Simulation summary

the (11-26)[1-100] symmetric tilt grain boundary in hcp Hf was studied in r²SCAN + Landauer transport (remark: this method missed its lab check; a lower structure may exist), where its areal resistance equals 1.57 fΩ m², its 1 − T̄ (T̄ = mean electron transmission probability) equals 47.2 % and its Landauer conductance divided by cross-sectional area equals 0.3006 ×10¹⁵ S/m².

Within ωB97X-D3(BJ), the gas-phase ligand exchange PtH2(MeCp)(CH3) + SiH4 → PtH3(MeCp) + SiH3CH3 is found to have a ΔS‡ (298 K, 1 bar, singlet path, vs. separated reactants) of -150.5 J/(mol K) and a ZPVE term in the enthalpy barrier for the singlet channel with respect to infinitely separated reactants of 3.1 kJ/mol.

Within LAK on r²SCAN geometries, an O atom (bonded to 4 In; 3.91 Å from the defect) at interstitial H (charge -1; as H on metal; nearest metals In at 1.8 Å, In at 2.2 Å, In at 2.8 Å, Ga at 3.6 Å and In at 3.6 Å) in a-In–Ga–Zn–O with cation ratio In:Ga:Zn = 3:1:1 (remark: such values missed their lab check; a learned potential made the glass; the structure isn't a minimum in HSE06; usually not the lowest form at this charge; includes a lasting rearrangement of the glass) is found to have a ¹⁷O QCC (C_Q) of 2.97 MHz.

Within r²SCAN on r²SCAN+rVV10 geometries, a C atom (in a molecule with no bond to the surface; bonded to 3 C and Ru; one of 2 alike) of intact adsorbed Ru(EtCp)2 on hydroxylated monoclinic HfO2(-111), with 2.3 terminal OH and 2.3 bridging OH per nm² (coverage 0.76 per nm²) is found to have a net Bader charge of the carbon atom in the ground state of -0.07 e, a Q_Bader of C (final state, incl. core-hole charge) of -1.17 e and a screening electrons gained by the adsorbate with the core hole (Bader count, which overstates charge transfer) of 0.08.

Within PBEsol, the band of the rock of CH3 bonded to Si (mixed with the antisymmetric Si-C stretch of CH3 bonded to Si; the 3rd highest in wavenumber of 3 such; one mode per cell) at the reacting site after the step N-H* + SiMe3(NMe2) → N-SiMe3* + HNMe2 on AlN(10-10), with one NH2 on each top Al and one H on each top N (0.9 nm² cell) (remark: the product may have lower forms) is found to have a band position (harmonic approximation) of 636 cm-1.

the reaction intermediate for cleavage of the In–N bond in InF₂(H₂O)-NHIn(OH)₂(H₂O) (InN cluster model) by HCl in aqueous solution (3 further explicit waters, etchant at 1 mol/L, its parts already together, a path on which the metal first binds the new group; at this point: with the bond whole and a new group other than water on the metal) was studied in B3LYP-D4/C-PCM, where its d(In–N) for the bond to the leaving group equals 2.206 Å, its new-bond length d(In–Cl) equals 2.479 Å and its angle between the newly bound group and the leaving group at the reaction center equals 98 °.

A gain peak (mostly the antisymmetric deformation of CH3 bonded to Si) in the infrared difference spectrum (after less before, reacting groups only, field normal to the surface, 20 cm-1 line width) of the step O-H* + SiMe3(NMe2) → O-SiMe3* + HNMe2 on α-quartz SiO2(10-10) with 7.6 vicinal silanols per nm² (1.3 nm² cell) was studied in r²SCAN+rVV10 (remark: not checked against measurements; the product may have lower forms), where its IR intensity gained per cell (single-line equivalent at equal height) equals 8.5 km/mol.

a 6-atom Sb cluster on the β-Si₃N₄(101̄0) surface terminated by 4.5 NH₂ and 4.5 NH per nm² (unreacted adsorbed state) was studied in HSE06+D3(BJ)//r²SCAN+rVV10 (remark: the same calculation in r2SCAN+rVV10 missed its lab check; the flat form isn't level), where its energy change on going from the flat-lying to the heaped or upright form equals -1.26 eV.

Within r²SCAN, C on O's site next to Hf on Al's site in alpha-Al2O3 [R-3c] (charge -1, atom: Hf with 1 C at 1.97 Å and 5 O at 1.99 to 2.18 Å, part of the defect) is found to have a net Bader charge on Hf in the ground state of 2.33 e.

Within rev-vdW-DF2, adsorbed atomic Cl on Si-terminated, (112)-oriented tetragonal WSi₂ predosed with O to a coverage of 7.2 × 10¹⁴ atoms/cm² (cell cross-section 1.24 nm^2) (remark: the surface itself rearranges; the layer rearranges into a lower form than its reference; the layer has a lower arrangement that the search missed; the search may have missed a lower arrangement of the layer; may include a further rebuilding of the surface) is found to have a q_ads (Bader) of -0.74 e, a work function shift upon adsorption of 0.25 eV and a wavenumber of the stiffest harmonic adsorbate mode of 332 cm-1.

An O atom (bonded to 4 In; 2.70 Å from the defect) at an O vacancy (charge +2; the missing O was bonded to 4 In; nearest metals In at 2.4 Å, In at 2.4 Å, In at 2.4 Å, In at 2.5 Å and In at 3.1 Å) in glassy In₂O₃ was studied in LAK on r²SCAN geometries (remark: such values missed their lab check; a learned potential made the glass), where its ¹⁷O QCC (C_Q) equals -3.12 MHz.

Within r²SCAN+rVV10//rev-vdW-DF2, adsorbed cyclo[C(CH₂CH₃)(SiI)CHCHCHCH] → adsorbed ethylcyclopentadienyl + adsorbed SiI on NiSi(010), Ni/Si-terminated, axes b < a < c (remark: the same calculation in rev-vdW-DF2 missed its lab check) is found to have an ETS − EIS, with the adsorbed reactant as initial state of 1.35 eV.

An ordered monolayer of the alcohol C12H26O (R-OH → RO* + H*, R = dodecyl, H* on a surface anion) on uncoated RuO₂(110) substrate (areal density 2.55 nm⁻², 1-molecule supercell) was studied in r²SCAN+rVV10 on rev-vdW-DF2 geometries (remark: this kind of calculation missed its lab check; r2SCAN+rVV10's magnetism here may be an artefact; such changes were mostly too negative; without spin, though the layer may be magnetic), where its coating-induced work function change equals -0.75 eV.

Within HSE06, the Cu–In complex (Cu_Zn–In_Zn) in ZnO (zinc oxide) (charge +1, spin 1/2, about C1 symmetry, nucleus: O with 2 Zn at 1.99 Å, 1 In at 2.03 Å and 1 Cu at 2.14 Å, 2.14 Å from the atom with the most spin) (remark: rough, as it's sensitive to the k-mesh) is found to have a ¹⁷O HFC principal value Aii (lowest in magnitude) of 1.49 MHz, an intermediate-magnitude principal value of the ¹⁷O hyperfine tensor of -2.00 MHz, a ¹⁷O HFC principal value Aii (greatest in magnitude) of 2.33 MHz and a core-polarisation term of the isotropic ¹⁷O HFCC of 0.57 MHz.

Within r²SCAN+rVV10, a single layer of SnS-type SiGeSeTe with Si and Te in the upper sublayer and Ge and Se in the lower sublayer (with the polar displacement turned along the zigzag axis, on the polar form's lattice) (remark: not checked against measurements; the gap closes away from the polar form, so it's sensitive to the k-mesh) is found to have an E_tot w.r.t. the polar form of 186.27 meV per 4-atom cell.

Within PBE0-D3(BJ)/SMD//B3LYP-D4, H₂SO₄-mediated In–P bond scission in the InP model cluster In(OH)₂(H₂O)-PH₂ in water (reactants plus 3 explicit H2O, preformed etchant complex conc. 1 M, incoming group attaches to the metal first) (remark: this method missed its lab check; the metal has fewer neighbors than in many solids, so may react far more easily than its film; the metal may hold too few waters; ωB97M-V's barriers on metals are below measured ones) is found to have a ΔG‡ at 25 °C (maximum rise in G from the reactants or any prior on- or off-path minimum) of 72.8 kJ/mol and a common logarithm of the transition-state theory (TST) rate per bond per second with 1 molar pre-associated etchant at 25 °C of 0.0.